DFT (PBEsol) predicts that neutral In on the Se site (In_{Se}) (next to 2 Cr and 2 In) in In2CrSe4 in No. 74 (supercell size: 28 atoms, reference: pure elements) has an E_form of 2.06 eV.